Calculated properties

Crystal  System  Theory  Remark  Result
wurtzite-type AlN with zinc substituted on 4.17% and vanadium on 2.08% of the cation sites  σ = 0, single SQS configuration, Al₄₅Zn₂VN₄₈  LDA  not checked against measurements  a-axis lattice parameter 3.096 Å; c lattice parameter 4.953 Å
CH₂I⁺ formation from gas-phase CH₂ClI (e⁻ + CH₂ClI → CH₂I⁺ + Cl + 2e⁻)  -  r²SCAN-D4//ωB97X-D3(BJ)  -  minimum energy thermochemically required for the reaction at 0 K 11.73 eV
substitutional N at the O site in a-InGaZnO with In:Ga:Zn = 1:3:2  O site, original bond lengths 1.84 Å (Ga), 1.89 Å (Zn), 2.16 Å (In)  r²SCAN  a learned potential made the glass; not checked against measurements, and a related check on crystals missed; a single hole may be bound too weakly; one site in one model; may include the glass's own relaxation  (0/+1) thermodynamic transition level below the conduction band edge 1.28 eV; (-1/0) thermodynamic transition level below the conduction band edge 0.46 eV; (0/+1) thermodynamic transition level above the valence band edge 0.35 eV; (-1/0) thermodynamic transition level above the valence band edge 1.17 eV
HCO* on Si-terminated NbSi₂(101̄2)  -  rev-vdW-DF2  this method missed its lab check  formation energy referenced to gas-phase CH₄, H₂O and H₂ 1.11 eV
amorphous InGaZnO4 (cooled at 270 K/ps)  Zn atom (bonded to 3 O; to 4 O without the defect; 1.65 Å from the defect) at an O vacancy (charge 0; the missing O was bonded to 2 In and 2 Zn; nearest metals Zn at 1.7 Å, In at 1.9 Å, In at 2.1 Å, Zn at 2.6 Å and Zn at 3.2 Å)  r²SCAN  such values missed their lab check; a learned potential made the glass  C_Q (e²qQ/h) of ⁶⁷Zn 5.7 MHz; quadrupolar asymmetry parameter ηQ 0.83
YF₃ (010) surface  reaction Y(NH3)2* + 3 F* → Y vacancy + YF3(NH3)2(g) at a top Y atom (originally bonded to 8 F), A = 1.66 nm² per surface cell  rev-vdW-DF2//r²SCAN+rVV10  not checked against measurements; a state may be metastable  etch product desorption energy 3.78 eV
fluorinated bixbyite In2O3(111), with 10.1 F per nm²  band of the In-F stretch of F bonded to two In (4 modes per cell), A_cell = 1.8 nm²  rev-vdW-DF2  one of several forms of this termination  ⟨d⟩ of the stretching bonds 2.101 Å
a single Au adatom on TiN(111), with a full layer of O in the places of the next N  -  RPBE  the same calculation in r2SCAN+rVV10 missed its lab check on barriers; the adatom is metastable, as it's lower once it enters or rearranges the surface; an idealized termination  hopping diffusion barrier E_hop along the lowest-barrier direction 0.055 eV
aqueous conversion of [Ge(C2H2O3)(OH)2(H2O)] (trigonal bipyramidal, singlet, ligand bound by 1 alcohol O and 1 carboxyl O) to [Ge(C2H3O3)(OH)3(H2O)] (trigonal bipyramidal, singlet, ligand bound by 1 carboxyl O, protonated at alcohol O)  balanced by liquid water; ligand, in any protonation state: glycolate  LC-ωPBE-D3(BJ)/SMD//B3LYP-D4 with no outer waters  not checked against measurements  standard Gibbs free energy change at 25 °C 27.1 kJ mol⁻¹
gaseous Cr(acac)  name: (acetylacetonato)chromium  ωB97M-V//ωB97X-D3(BJ)  -  proportion of Cr 3d character in the vertically ionised molecular orbital 74 %; proportion of O 2p character in the vertically ionised molecular orbital 18 %; proportion of the orbital vacated on vertical ionisation lying outside the occupied shells of the free atoms 4 %; hole-orbital RMS radius (vertical ionisation) 1.4 Å
the aqueous cleavage of the Si-Si bond of SiH2(OH)-SiH2CH3 (a cluster model of carbon-doped silicon) by F⁻  3 further explicit waters, etchant at 1 mol/L, associative path  r²SCAN-D4/SMD//B3LYP-D4  this method missed its lab check; the change with temperature is unreliable  base-10 logarithm of the per-bond Eyring rate in s⁻¹ at 80 °C and an etchant concentration of 1 mol L⁻¹ -0.7
Zr + In system (two neutral atoms in free space)  lowest-lying state found, measured from the free-atom dissociation limit  scalar-relativistic r²SCAN  not checked against measurements; r2SCAN's free Zr atom has a configuration that isn't the lowest in CCSD(T)  interaction potential at an internuclear distance of 1.1 Å 147.7 eV; interaction potential at an internuclear distance of 1.2 Å 99.16 eV; interaction potential at an internuclear distance of 1.3 Å 67.24 eV; interaction potential at an internuclear distance of 1.4 Å 45.87 eV; interaction potential at an internuclear distance of 1.5 Å 31.33 eV; interaction potential at an internuclear distance of 1.6 Å 21.25 eV
otherwise H-covered 4H-SiC(0001) with bilayer steps  reaction CH3* → CH2* + H* (decomposition of an adsorbed fragment; the group's H moves to a surface C atom that is two bonds from its site) at two neighbouring atoms of a step's edge (C-CH3 and bare C), 2.62 nm² cell  r²SCAN+rVV10  not checked against measurements  energy of reaction -0.28 eV
indium phosphide (InP)  fluorine at an interstitial site, 1×10²⁰ cm⁻³ of defects in the -1 charge state, neglecting phonon-carrier scattering  PBEsol (partly with r²SCAN force constants) + T-matrix and Boltzmann transport  the same calculation in r2SCAN missed its lab check on dopants that give free carriers; the defect's scattering is probably a little low  ⟨τph-def⁻¹⟩ at 0.5 THz 0.046 ns⁻¹; ⟨τph-def⁻¹⟩ at 1 THz 1.2 ns⁻¹; ⟨τph-def⁻¹⟩ at 1.5 THz 15 ns⁻¹; ⟨τph-def⁻¹⟩ at 2 THz 28 ns⁻¹; ⟨τph-def⁻¹⟩ at 3 THz 22 ns⁻¹
clean Mo(110)  C atom (in C5H4; bonded to H and 2 C, and to Mo of the surface; one of 2 alike) of the adsorbed product of the step C5H5* → C5H4* + H* (earlier: Cp is adsorbed alone), θ = 0.89 nm⁻²  r²SCAN+rVV10  the product may have lower forms  internuclear distance of the carbon-hydrogen bond 1.08 Å; shortest C-C bond distance 1.42 Å; max. C-C bond distance 1.44 Å; C–Mo bond length to the surface 2.31 Å; Δz above the uppermost heavy atom of the adsorbate-free surface 2.5 Å
amorphous multicomponent oxide with In, Ga and Zn cations in a mole ratio of 2:3:1  Ga atom (bonded to 4 O; 3.35 Å from the defect) at interstitial H (charge -1; as a hydroxyl; nearest metals Zn at 2.5 Å, Ga at 2.5 Å, Ga at 2.6 Å, Ga at 2.8 Å and Ga at 3.2 Å)  LAK on r²SCAN geometries  such values missed their lab check; a learned potential made the glass; metals trap two of the electrons, and in HSE06 such forms are almost never as stable as charge +1  C_Q(⁷¹Ga) 15.2 MHz